We ran MACE-MPA-0 (machine-learned potential) on tetragonal PtNi$_{2}$CuCo$_{4}$ (P4mm) (remark: without LO-TO splitting) and found that its highest zone-center phonon frequency is 248 cm-1.

We ran GGA-PBEsol on tetragonal Pt$_{3}$AgZn$_{2}$ (P4/mmm) (remark: without LO-TO splitting) and found that its highest zone-center phonon frequency is 222 cm-1.

We ran SevenNet-l3i5 (machine-learned potential) on tetragonal NiMo$_{5}$Ir$_{2}$ (P-4m2) (remark: without LO-TO splitting) and found that its highest zone-center phonon frequency is 162 cm-1.

We ran MACE-MPA-0 (machine-learned potential) on rhombohedral Ba$_{2}$PdSe (R-3m) (remark: without LO-TO splitting) and found that its highest zone-center phonon frequency is 110 cm-1.

When orthorhombic Ni$_{3}$AuCu$_{2}$In$_{2}$ (Amm2) is calculated with MACE-MPA-0 (machine-learned potential) (remark: without LO-TO splitting), the highest zone-center phonon frequency is 199 cm-1.

When orthorhombic FePtO$_{4}$ (Imm2) is calculated with r²SCAN (remark: without LO-TO splitting), the highest zone-center phonon frequency is 830 cm-1.

When rhombohedral MgCd$_{6}$S$_{3}$Se$_{4}$ (R3m) is calculated with PET-OMAD-S (machine-learned potential) (remark: without LO-TO splitting), the highest zone-center phonon frequency is 285 cm-1.

We ran SevenNet-0 (machine-learned potential) on monoclinic LaZnGe$_{2}$ (P2$_{1}$/m) (remark: without LO-TO splitting) and found that its highest zone-center phonon frequency is 218 cm-1.

When orthorhombic CaPdAu (Imma) is calculated with GGA-PBEsol (remark: without LO-TO splitting), the highest zone-center phonon frequency is 232 cm-1.

We ran MACE-MPA-0 (machine-learned potential) on tetragonal Fe$_{4}$IrCoGe$_{2}$ (P-4m2) (remark: without LO-TO splitting) and found that its highest zone-center phonon frequency is 252 cm-1.

When FeCo3N (Pm-3m) is calculated with GGA-PBEsol (remark: without LO-TO splitting), the highest zone-center phonon frequency is 673 cm-1.

We ran PET-OMat-S (machine-learned potential) on Ta2Nb3 (I4/mmm) (remark: without LO-TO splitting) and found that its highest zone-center phonon frequency is 189 cm-1.

We ran EAM (force field) on CoFe8Pd3 (P2/m) (remark: without LO-TO splitting) and found that its highest zone-center phonon frequency is 251 cm-1.

When Au2InBi (P4/mmm) is calculated with HSE (remark: without LO-TO splitting), the highest zone-center phonon frequency is 109 cm-1.

We ran SevenNet-l3i5 (machine-learned potential) on monoclinic Pb$_{3}$SiC (Cm) (remark: doubtful: it relaxed to a cell whose proportions differ from the given one's by over 8%; without LO-TO splitting) and found that its highest zone-center phonon frequency is 916 cm-1.

We ran rVV10 on triclinic C$_{10}$H$_{8}$Br$_{2}$I$_{2}$Sb$_{2}$Pt (P-1) (remark: without LO-TO splitting) and found that its highest zone-center phonon frequency is 3121 cm-1.